DFT results

Compound; Symmetry; Theory; Result
CsLi6BiO6; R-3m; r2SCAN meta-GGA; "m_n* parallel to the (001) plane 0.45 m_e; electron mass parallel to the c-axis 0.69 m_e"
BaScAsH2; Cmcm; r2SCAN meta-GGA; "electron mass parallel to the c-axis 0.058 m_e; electron effective mass along [100] 0.11 m_e; b-axis electron effective mass 5.1 m_e"
C2H6N4NaO4P; C2/c; r²SCAN+rVV10; "electron m* at 7° relative to the c axis 1.1 m_e; m_n* at 7° to the bc-plane normal 1.7 m_e; b-axis electron effective mass 4.6 m_e"
Rb2K3TcO6; C2/m; r2SCAN meta-GGA; "electron effective mass along a direction 2° from [101] 1.6 m_e; b-axis electron effective mass 2.4 m_e; electron effective mass along a direction 2° from [10−1] 3.3 m_e"
AlSnSbO6; P-31c; r2SCAN meta-GGA; "m_n* parallel to the (001) plane 0.27 m_e; electron mass parallel to the c-axis 0.28 m_e"
Na2TmSbTe4; P2/m; r²SCAN+rVV10; "b-axis electron effective mass 0.14 m_e; effective electron mass at 3° to the a direction 0.28 m_e; electron effective mass at 3° from the normal to the ab plane 0.45 m_e"
BaLu2Si3O10; P2_1/m; r2SCAN meta-GGA; "electron effective mass along a direction 10° from [101] 0.41 m_e; electron effective mass along a direction 4° from [10−1] 0.49 m_e; b-axis electron effective mass 0.50 m_e"
C4H12N6O4S2; C2/c; r²SCAN+rVV10; "electron mass parallel to the c-axis 3.1 m_e; b-axis electron effective mass 3.8 m_e"